DFT results

tetragonal Na2AuInP2 (#115) by PW91 → formation energy per atom -0.25 eV atom⁻¹